Computed values

RPBE + harmonic transition-state theory on rescaled rev-vdW-DF2 geometries and vibrations run on inward hopping of N at the Mo (100) facet, 1.3 × 10¹⁴ N atoms/cm², from the preferred adsorption site to the preferred site up to 2.15 Å below the surface (remark: the same calculation in rev-vdW-DF2 missed its lab check; run without spin, though it may be magnetic) finished: log₁₀(k/s⁻¹) at 200 °C = -28.4, log₁₀(k/s⁻¹) at 300 °C = -21.3, log₁₀(k/s⁻¹) at 400 °C = -16.2
r2SCAN+rVV10 + harmonic transition-state theory on rescaled rev-vdW-DF2 geometries and vibrations run on outward migration of nitrogen at the Al/Ni-terminated (110) surface of NiAl, 5.7 nitrogen adatoms per square nanometer (4 per cell), all left on the surface but the most weakly bound, which reaches its best buried site no deeper than 2.15 Å from its best site 2.15 to 4.3 Å down (remark: not checked against measurements) finished: log₁₀(k/s⁻¹) at 200 °C = 12.4, log₁₀(k/s⁻¹) at 300 °C = 12.5, log₁₀(k/s⁻¹) at 400 °C = 12.6
BEEF-vdW + harmonic transition-state theory on rescaled rev-vdW-DF2 geometries and vibrations run on inward O diffusion at stepped Ru(10-15), most weakly bound O adatom at a coverage of 14.8 atoms/nm² (15 per cell), the rest remaining adsorbed, from its most stable surface site to its most stable subsurface site within 2.15 Å of the surface (remark: not checked against measurements; the highest saddle may be that of a move along the surface) finished: log₁₀(k/s⁻¹) at 200 °C = -9.5, log₁₀(k/s⁻¹) at 300 °C = -5.6, log₁₀(k/s⁻¹) at 400 °C = -2.8
BEEF-vdW + harmonic transition-state theory on rescaled rev-vdW-DF2 geometries and vibrations run on outward migration of nitrogen at the Si/Ti-terminated (0001) surface of Ti₅Si₃, 4.2 nitrogen adatoms per square nanometer (2 per cell), all left on the surface but the most weakly bound, which reaches its best buried site no deeper than 2.15 Å from its best site 2.15 to 4.3 Å down (remark: not checked against measurements) finished: log₁₀(k/s⁻¹) at 200 °C = -21.5, log₁₀(k/s⁻¹) at 300 °C = -15.5, log₁₀(k/s⁻¹) at 400 °C = -11.3